{"compound": "Fe6CaGe6", "space_group": "P6/mmm", "system": "Mo substituting for Fe (Mo_Fe), substituted fraction x = 1/18", "method": "r2SCAN meta-GGA", "remark": "doubtful: it includes the strain energy of another functional's geometry", "substitution energy [eV]": -0.32}
{"compound": "OsRuP4", "space_group": "P2/m", "system": "Mn substituting for Ru, 1 in 8", "method": "PET-OMat-S (machine-learned potential)", "substitution energy [eV]": 0.53}
{"compound": "GaPd2Mg", "space_group": "P4/mmm", "system": "Li substituting for Ga (Li_Ga), substituted fraction x = 1/8", "method": "HSE06 hybrid DFT", "remark": "doubtful: it relaxed to a cell whose proportions differ from the given one's by over 8%", "substitution energy [eV]": 0.19}
{"compound": "InZn2Y2", "space_group": "P4/mbm", "system": "Lu substituting for Y (Lu_Y), substituted fraction x = 1/12", "method": "DFT (PBEsol)", "substitution energy [eV]": 0.15}